Simulation summary

Within HSE06 at r²SCAN's lattice, B on Be's site next to a vacancy of Be in wurtzite BeO [P63mc] (charge -1, Cs symmetry) is found to have a bond length B-O (the shortest at the defect) of 1.419 Å. The O interstitial complexed with a substitutional B impurity at the Ge site in zinc-blende SiGe (ordered alloy, charge state -1, Cs symmetry) was studied in RPBE at r²SCAN's lattice, where its bond length B-O (at the defect, 64-site cell, one k-point) equals 1.415 Å.